Simulation summary

Calculations on VSnF8 (space group C2/m, No. 12) with r2SCAN+rVV10 yield a ρ of 4.38 g/cc, an energy relative to competing phases of 16 meV/atom and a cohesive energy (E_coh) of 4.44 eV atom⁻¹.